DFT results

PBEsol predicts that Ta2Nb3P5 [C2/m] has a density of states within about 0.2 eV of the Fermi level of 0.636 states/eV per atom.
PBE gives FeRuCo2Ni2 [Pm] (+1% uniaxial strain along [010]) a density of states within about 0.2 eV of the Fermi level of 1.356 states/eV per atom, a spin polarisation near the Fermi level of -27.80 %, a largest spin moment on one atom of 2.386 μB, an energy relative to the unstrained cell of 0.941 meV/atom and a uniaxial stress, positive in tension of 2.584 GPa.
optB88-vdW predicts that an ultrathin sheet of GeSb2Te4 has a formation energy of -0.06 eV per atom.
PBEsol predicts that AsB3Sb2 [I-4m2] (remark: without LO-TO splitting) has a highest zone-center phonon frequency of 658 cm⁻¹.